DFT results

* VScO3 (Ibca, no. 73), temperature: 300: r2SCAN+U four-phonon contribution to the total scattering rate of heat-carrying phonons at 300 K (BTE, r2SCAN+U) 2.1 %, MFP above which phonons contribute half of κ_L at 300 K from the Boltzmann transport equation with r²SCAN+U 87.2 nm, gain in phonon thermal conductivity at 300 K with a single isotope per element (r2SCAN with a Hubbard U) 0.03 %
* (112) AlGa4Ir surface (I4/mcm, no. 140): r2SCAN work function 4.31 eV
* chalcopyrite-type CuPN2: Boltzmann equation in r2SCAN off-diagonal fraction κ_OD/κ_L at 300 K (BTE, r2SCAN) 2.23 %, max/min LTC anisotropy at 300 K (DFT-r2SCAN + BTE) 1.29, lattice thermal conductivity along the least conductive direction at 300 K (BTE, r2SCAN) 13.16 W m⁻¹ K⁻¹, average phonon broadening relative to mode frequency at 300 K from the BTE with the r2SCAN functional 2.36 %, average lattice thermal conductivity at 300 K (r2SCAN) 14.4 W m⁻¹ K⁻¹
* CuCd2GaTe4 (I-42m): HSE06+D3 net spin moment 0.00 Bohr magnetons per atom